According to r2SCAN+rVV10 with HSE06 band edges, a strontium dopant on a tungsten site in 2H-tungsten(IV) sulfide in P6_3/mmc (in the growth that favours it most, with chemical potentials relative to the elements of -4.94 eV for Sr and -2.74 eV for W) (remark: not converged with the cell's size; a lower state may be missing; not checked against measurements) has a formation energy with Fermi level at valence band top (charge -1) of 6.49 eV, a formation energy with Fermi level at valence band top (charge -2) of 7.34 eV and a formation energy with Fermi level in mid gap of 5.70 eV.